Relaxed structures from a DFT study of the step C-H* + Hf(NMe2)4 → C-Hf(NMe2)3* + HNMe2 on diamond(111), with one H on each top C atom

They can include metastable forms, forms that only their symmetry keeps from distorting, and reference structures, such as a clean host or a free molecule. Many lattices were held, and may come from another functional. Learned potentials proposed many of the starting structures, and made any amorphous part.

A slab (102 C, 49 H, 1 Hf and 3 N atoms), relaxed in r2SCAN+rVV10 with the first 48 atoms held:
155
Lattice="10.0616 0 0 -5.0308 8.7136 0 0 0 21" pbc="T T F"
H 1.258 0.726 4.75
H 3.773 0.726 4.75
H 6.288 0.726 4.75
H 8.804 0.726 4.75
H 0 2.904 4.75
H 2.515 2.904 4.75
H 5.031 2.904 4.75
H 7.546 2.904 4.75
H -1.258 5.083 4.75
H 1.258 5.083 4.75
H 3.773 5.083 4.75
H 6.288 5.083 4.75
H -2.515 7.261 4.75
H 0 7.261 4.75
H 2.515 7.261 4.75
H 5.031 7.261 4.75
C 1.258 0.726 5.851
C 3.773 0.726 5.851
C 6.288 0.726 5.851
C 8.804 0.726 5.851
C 0 2.904 5.851
C 2.515 2.904 5.851
C 5.031 2.904 5.851
C 7.546 2.904 5.851
C -1.258 5.083 5.851
C 1.258 5.083 5.851
C 3.773 5.083 5.851
C 6.288 5.083 5.851
C -2.515 7.261 5.851
C 0 7.261 5.851
C 2.515 7.261 5.851
C 5.031 7.261 5.851
C 0 0 6.364
C 2.515 0 6.364
C 5.031 0 6.364
C 7.546 0 6.364
C -1.258 2.178 6.364
C 1.258 2.178 6.364
C 3.773 2.178 6.364
C 6.288 2.178 6.364
C -2.515 4.357 6.364
C 0 4.357 6.364
C 2.515 4.357 6.364
C 5.031 4.357 6.364
C -3.773 6.535 6.364
C -1.258 6.535 6.364
C 1.258 6.535 6.364
C 3.773 6.535 6.364
C 0.002 0.001 7.908
C 2.513 0.001 7.908
C 5.03 0 7.903
C 7.547 0 7.903
C -1.256 2.177 7.906
C 1.258 2.176 7.908
C 3.771 2.177 7.906
C 6.289 2.178 7.902
C -2.516 4.357 7.902
C 0 4.356 7.903
C 2.515 4.356 7.903
C 5.031 4.356 7.902
C -3.773 6.538 7.906
C -1.258 6.536 7.903
C 1.258 6.535 7.902
C 3.773 6.535 7.903
C 0.004 1.449 8.426
C 2.511 1.45 8.426
C 5.031 1.453 8.414
C 7.547 1.453 8.414
C -1.259 3.631 8.414
C 1.258 3.63 8.417
C 3.773 3.629 8.414
C 6.288 3.631 8.415
C -2.516 5.81 8.414
C 0 5.809 8.414
C 2.516 5.809 8.414
C 5.031 5.808 8.414
C -3.772 7.992 8.426
C -1.259 7.987 8.416
C 1.258 7.988 8.414
C 3.774 7.988 8.417
C 0.01 1.447 9.986
C 2.506 1.446 9.986
C 5.032 1.453 9.957
C 7.546 1.453 9.961
C -1.259 3.632 9.957
C 1.257 3.631 9.964
C 3.774 3.63 9.961
C 6.288 3.631 9.963
C -2.516 5.809 9.961
C 0 5.809 9.959
C 2.515 5.809 9.959
C 5.03 5.807 9.957
C -3.774 7.999 9.986
C -1.257 7.988 9.964
C 1.258 7.987 9.959
C 3.773 7.987 9.964
C 3.778 0.729 10.444
C 6.29 0.727 10.444
C 8.802 0.728 10.448
C -0.005 2.907 10.444
C 2.518 2.905 10.448
C 5.031 2.904 10.447
C 7.547 2.905 10.447
C -1.259 5.083 10.444
C 1.258 5.085 10.445
C 3.773 5.082 10.444
C 6.288 5.083 10.447
C -2.516 7.259 10.448
C 0.002 7.26 10.445
C 2.514 7.26 10.445
C 5.031 7.256 10.444
C 1.258 0.726 10.548
H 3.794 0.742 11.543
H -0.024 2.915 11.543
H 5.033 7.235 11.543
H 6.293 0.729 11.551
H 8.78 0.734 11.56
H 2.535 2.922 11.56
H 5.03 2.901 11.555
H 7.55 2.905 11.555
H -1.262 5.086 11.551
H 1.259 5.098 11.55
H 3.773 5.078 11.551
H 6.286 5.085 11.555
H -2.51 7.236 11.56
H 0.012 7.253 11.55
H 2.502 7.255 11.55
Hf 1.257 0.727 13.011
H 1.271 3.763 13.269
H -1.151 7.911 13.271
H 3.653 7.938 13.273
H 5.073 0.491 13.399
H -0.446 4.149 13.4
H 4.174 6.257 13.399
C 4.149 0.089 13.847
N 3.084 1.072 13.842
N 0.045 2.137 13.843
C 0.365 3.55 13.847
C 4.29 7.258 13.848
N -4.387 7.686 13.842
H 8.016 2.408 14.035
H 4.362 2.749 14.03
H 6.483 5.739 14.029
C 3.519 2.261 14.549
C -3.576 6.714 14.548
H 8.632 0.858 14.645
C 8.861 1.919 14.552
H 2.713 2.989 14.643
H -2.541 7.045 14.639
H 0.522 3.921 14.873
H 3.892 7.207 14.874
H -0.639 8.482 14.873
H 3.862 2.013 15.566
H -1.155 2.339 15.569
H 6.102 6.542 15.565

A slab (102 C, 49 H, 1 Hf and 3 N atoms), relaxed in rev-vdW-DF2 with the first 48 atoms held:
155
Lattice="10.0616 0 0 -5.0308 8.7136 0 0 0 21" pbc="T T F"
H 1.258 0.726 4.75
H 3.773 0.726 4.75
H 6.288 0.726 4.75
H 8.804 0.726 4.75
H 0 2.904 4.75
H 2.515 2.904 4.75
H 5.031 2.904 4.75
H 7.546 2.904 4.75
H -1.258 5.083 4.75
H 1.258 5.083 4.75
H 3.773 5.083 4.75
H 6.288 5.083 4.75
H -2.515 7.261 4.75
H 0 7.261 4.75
H 2.515 7.261 4.75
H 5.031 7.261 4.75
C 1.258 0.726 5.851
C 3.773 0.726 5.851
C 6.288 0.726 5.851
C 8.804 0.726 5.851
C 0 2.904 5.851
C 2.515 2.904 5.851
C 5.031 2.904 5.851
C 7.546 2.904 5.851
C -1.258 5.083 5.851
C 1.258 5.083 5.851
C 3.773 5.083 5.851
C 6.288 5.083 5.851
C -2.515 7.261 5.851
C 0 7.261 5.851
C 2.515 7.261 5.851
C 5.031 7.261 5.851
C 0 0 6.364
C 2.515 0 6.364
C 5.031 0 6.364
C 7.546 0 6.364
C -1.258 2.178 6.364
C 1.258 2.178 6.364
C 3.773 2.178 6.364
C 6.288 2.178 6.364
C -2.515 4.357 6.364
C 0 4.357 6.364
C 2.515 4.357 6.364
C 5.031 4.357 6.364
C -3.773 6.535 6.364
C -1.258 6.535 6.364
C 1.258 6.535 6.364
C 3.773 6.535 6.364
C 0.002 0.001 7.913
C 2.513 0.001 7.913
C 5.03 0 7.908
C 7.547 0 7.908
C -1.255 2.177 7.911
C 1.258 2.176 7.913
C 3.771 2.177 7.911
C 6.289 2.178 7.907
C -2.516 4.357 7.907
C 0 4.356 7.908
C 2.515 4.356 7.908
C 5.031 4.356 7.907
C -3.773 6.538 7.911
C -1.258 6.536 7.908
C 1.258 6.535 7.907
C 3.773 6.536 7.908
C 0.004 1.449 8.434
C 2.511 1.45 8.434
C 5.031 1.453 8.42
C 7.547 1.453 8.421
C -1.259 3.631 8.42
C 1.258 3.63 8.423
C 3.773 3.629 8.42
C 6.288 3.631 8.421
C -2.516 5.81 8.421
C 0 5.809 8.42
C 2.516 5.809 8.42
C 5.031 5.808 8.42
C -3.772 7.992 8.434
C -1.259 7.987 8.423
C 1.258 7.988 8.42
C 3.774 7.988 8.423
C 0.011 1.447 9.998
C 2.505 1.446 9.998
C 5.032 1.453 9.968
C 7.546 1.453 9.971
C -1.259 3.632 9.968
C 1.257 3.63 9.975
C 3.773 3.63 9.971
C 6.288 3.631 9.973
C -2.516 5.809 9.971
C 0 5.809 9.969
C 2.515 5.809 9.969
C 5.03 5.808 9.968
C -3.774 8 9.998
C -1.258 7.988 9.975
C 1.258 7.987 9.969
C 3.773 7.987 9.975
C 3.777 0.729 10.457
C 6.289 0.727 10.456
C 8.802 0.728 10.461
C -0.005 2.907 10.457
C 2.518 2.905 10.461
C 5.031 2.904 10.459
C 7.546 2.905 10.459
C -1.259 5.083 10.456
C 1.258 5.085 10.457
C 3.773 5.082 10.456
C 6.288 5.083 10.459
C -2.516 7.259 10.461
C 0.002 7.26 10.457
C 2.513 7.261 10.457
C 5.031 7.256 10.457
C 1.258 0.726 10.562
H 3.792 0.742 11.565
H 6.293 0.728 11.573
H 8.78 0.734 11.582
H -0.024 2.913 11.565
H 2.534 2.922 11.582
H 5.031 2.903 11.577
H 7.547 2.905 11.577
H -1.262 5.086 11.573
H 1.261 5.1 11.572
H 3.773 5.077 11.573
H 6.287 5.084 11.577
H -2.51 7.237 11.582
H 0.013 7.25 11.572
H 5.035 7.236 11.565
H 2.499 7.255 11.572
Hf 1.257 0.726 13.05
H 1.276 3.774 13.296
H -1.144 7.899 13.299
H 3.638 7.936 13.3
H 5.093 0.485 13.428
H -0.452 4.17 13.43
H 4.158 6.241 13.427
C 4.161 0.083 13.879
N 3.097 1.074 13.875
N 0.036 2.146 13.877
C 0.364 3.563 13.879
C 4.277 7.249 13.879
N -4.393 7.672 13.875
H 7.999 2.436 14.068
H 4.395 2.749 14.06
H 6.465 5.708 14.057
C 8.846 1.933 14.586
C 3.539 2.267 14.581
C -3.582 6.691 14.579
H 8.605 0.866 14.675
H 2.734 3.009 14.671
H -2.536 7.014 14.665
H 0.523 3.938 14.913
H 3.876 7.197 14.915
H -0.624 8.473 14.914
H 3.88 2.019 15.608
H -1.168 2.352 15.614
H 6.097 6.52 15.607

A slab (102 C, 49 H, 1 Hf and 3 N atoms), relaxed in PBEsol with the first 48 atoms held:
155
Lattice="10.0616 0 0 -5.0308 8.7136 0 0 0 21" pbc="T T F"
H 1.258 0.726 4.75
H 3.773 0.726 4.75
H 6.288 0.726 4.75
H 8.804 0.726 4.75
H 0 2.904 4.75
H 2.515 2.904 4.75
H 5.031 2.904 4.75
H 7.546 2.904 4.75
H -1.258 5.083 4.75
H 1.258 5.083 4.75
H 3.773 5.083 4.75
H 6.288 5.083 4.75
H -2.515 7.261 4.75
H 0 7.261 4.75
H 2.515 7.261 4.75
H 5.031 7.261 4.75
C 1.258 0.726 5.851
C 3.773 0.726 5.851
C 6.288 0.726 5.851
C 8.804 0.726 5.851
C 0 2.904 5.851
C 2.515 2.904 5.851
C 5.031 2.904 5.851
C 7.546 2.904 5.851
C -1.258 5.083 5.851
C 1.258 5.083 5.851
C 3.773 5.083 5.851
C 6.288 5.083 5.851
C -2.515 7.261 5.851
C 0 7.261 5.851
C 2.515 7.261 5.851
C 5.031 7.261 5.851
C 0 0 6.364
C 2.515 0 6.364
C 5.031 0 6.364
C 7.546 0 6.364
C -1.258 2.178 6.364
C 1.258 2.178 6.364
C 3.773 2.178 6.364
C 6.288 2.178 6.364
C -2.515 4.357 6.364
C 0 4.357 6.364
C 2.515 4.357 6.364
C 5.031 4.357 6.364
C -3.773 6.535 6.364
C -1.258 6.535 6.364
C 1.258 6.535 6.364
C 3.773 6.535 6.364
C 0.002 0.001 7.907
C 2.514 0.001 7.907
C 5.03 0 7.902
C 7.547 0 7.902
C -1.255 2.177 7.905
C 1.258 2.176 7.907
C 3.771 2.177 7.905
C 6.289 2.178 7.901
C -2.516 4.357 7.901
C 0 4.356 7.902
C 2.515 4.356 7.902
C 5.031 4.356 7.901
C -3.773 6.538 7.905
C -1.258 6.536 7.902
C 1.258 6.535 7.901
C 3.773 6.535 7.902
C 0.004 1.449 8.424
C 2.511 1.45 8.424
C 5.031 1.453 8.412
C 7.547 1.452 8.412
C -1.258 3.631 8.412
C 1.258 3.63 8.414
C 3.773 3.63 8.412
C 6.288 3.631 8.412
C -2.516 5.81 8.412
C 0 5.809 8.411
C 2.516 5.809 8.411
C 5.031 5.808 8.412
C -3.772 7.992 8.424
C -1.259 7.987 8.414
C 1.258 7.988 8.411
C 3.774 7.988 8.414
C 0.011 1.446 9.982
C 2.505 1.446 9.982
C 5.032 1.453 9.955
C 7.546 1.453 9.958
C -1.259 3.631 9.955
C 1.257 3.63 9.961
C 3.773 3.63 9.958
C 6.288 3.631 9.959
C -2.516 5.809 9.958
C 0 5.809 9.955
C 2.515 5.809 9.956
C 5.03 5.808 9.955
C -3.774 8 9.983
C -1.258 7.988 9.961
C 1.258 7.987 9.956
C 3.774 7.987 9.961
C 3.776 0.729 10.44
C 6.289 0.726 10.439
C 8.803 0.728 10.443
C -0.004 2.906 10.44
C 2.517 2.905 10.443
C 5.031 2.904 10.442
C 7.546 2.905 10.442
C -1.258 5.083 10.439
C 1.258 5.084 10.44
C 3.773 5.082 10.439
C 6.288 5.083 10.442
C -2.516 7.259 10.443
C 0.001 7.26 10.44
C 2.514 7.261 10.44
C 5.032 7.257 10.44
C 1.258 0.726 10.541
H 3.788 0.742 11.553
H 6.29 0.728 11.556
H 8.784 0.735 11.565
H -0.022 2.91 11.552
H 2.533 2.917 11.565
H 5.03 2.902 11.559
H 7.549 2.905 11.559
H -1.26 5.084 11.556
H 1.258 5.096 11.555
H 3.774 5.08 11.556
H 6.287 5.085 11.559
H -2.513 7.24 11.565
H 5.037 7.24 11.552
H 0.011 7.254 11.555
H 2.504 7.256 11.555
Hf 1.258 0.727 13.019
H 1.298 3.737 13.258
H -1.187 7.899 13.258
H 3.661 7.973 13.259
H 5.058 0.479 13.41
H -0.43 4.14 13.407
H 4.172 6.274 13.406
C 4.124 0.072 13.858
N 3.067 1.056 13.888
N 0.068 2.129 13.889
C 0.39 3.536 13.857
C 4.289 7.286 13.857
N -4.393 7.708 13.887
H 8.052 2.408 14.226
H 4.351 2.712 14.225
H 6.463 5.768 14.219
C 8.939 1.908 14.677
C 3.472 2.198 14.675
C -3.606 6.784 14.672
H 8.711 0.835 14.775
H 2.659 2.934 14.769
H -2.562 7.122 14.769
H 0.566 3.931 14.883
H 3.859 7.241 14.883
H -0.655 8.434 14.884
H 3.768 1.892 15.702
H -1.006 2.32 15.703
H 6.042 6.678 15.699
